According to optB88-vdW on rev-vdW-DF2 geometries, an ordered monolayer of the alkene C8H7F9 (Si-H* + R-CH=CH2 → Si-CH2CH2R*, R = 1H,1H,2H,2H-perfluorohexyl) on Si(111) with every atop Si site capped by one H atom (remark: this kind of calculation missed its lab check) has a packing density with the lowest energy per molecule among 2.23, 2.61 and 3.13 of 3.13 molecules/nm².

At the r2SCAN ΔSCF on r2SCAN+rVV10 geometries level, a Cl atom (bonded to W, and to 3 Mo of the surface; one of 2 alike) of intact adsorbed WCl5 on pristine Mo(110) (coverage 0.89 per nm²) (remark: not checked against measurements; at best metastable, as a reacted form is lower) shows a Cl 2p3/2 BE shift (after adding the work function of the surface without adsorbates, reference: Cl attached to H in HCl vapor) of -3.27 eV, a Cl 2p3/2 BE shift, initial-state part (adsorbate-free surface WF added, reference: Cl bonded to H in gas-phase HCl) of 1.12 eV and an electronic relaxation part of the work-function-corrected chlorine 2p3/2 XPS shift vs. Cl attached to H in HCl vapour (Φ of the adsorbate-free surface added) of -4.39 eV.

According to r2SCAN ΔSCF, the (N_P + Va_P) complex in zinc-blende InP (F-43m) (charge -1, atom: N with 4 In at 2.22 to 2.28 Å, part of the defect) (remark: such values missed their lab check; one k-point can split like atoms by about 0.3 eV) has a N 1s binding energy minus that of nitrogen substituting for phosphorus in charge state 0 of -0.50 eV, a N 1s initial-state CLS vs. N_P (q = 0) of -0.46 eV and a final-state screening term in ΔEB(N 1s) relative to N_P(q = 0) of -0.04 eV.

According to DFT (r2SCAN), the (C_O + La_Al) complex in α-Al2O3 (R-3c) (charge 0) has a net Bader charge of one oxygen atom located 3.5 Å from the centre of the defect of -1.63 e, a net Bader charge of one aluminum atom located 3.6 Å from the centre of the defect of 2.51 e and a net Bader charge of one aluminum atom located 4.4 Å from the centre of the defect of 2.51 e.

According to hybrid DFT (HSE06), the point defect Hg_Si in beta-Si3N4 (charge -1, spin 1/2, about Cs symmetry, nucleus: Hg with 4 N at 2.07 to 2.16 Å, part of the defect, 2.16 Å from the atom with the most spin) (remark: the isotropic part lacks core polarization) has a Fermi contact hyperfine coupling of ¹⁹⁹Hg of -1016 MHz and an anisotropic ¹⁹⁹Hg hyperfine constant b (A∥ = a + 2b) of 153 MHz.

At the r2SCAN+rVV10 level, the band of the Si-O stretch of O bonded to Hf and Si (mixed with the bend of OH bonded to Hf and Si; one mode per cell) at the reacting site after the step O-H* + HfCl4 → O-HfCl3* + HCl on α-quartz SiO2(10-10) with 7.6 vicinal silanols per nm² (1.3 nm² cell) (remark: the product may have lower forms) shows an average length of the bonds undergoing the stretching vibration of 1.599 angstrom, a longitudinal Cartesian force constant between the bonded atoms of 26.6 eV/Å² and a proportion of the band due to the named motion of 36 %.

According to ωB97M-V/SMD//B3LYP-D4 with 12 explicit outer waters, the neutral complex [Pt(C2O4)(OH)2(H2O)2] in water (octahedral, singlet, ligand bound by 2 carboxyl O; ligand, in any protonation state: oxalate) has a summed IAO partial charge of the outer waters of 0.27 e.

At the r2SCAN+rVV10 with HSE06 band edges level, P on Bi's site in rhombohedral Bi2Te3 (R-3m) (remark: this method missed its lab check) shows a stable dopant charge state q (the only one) of 0.00 e.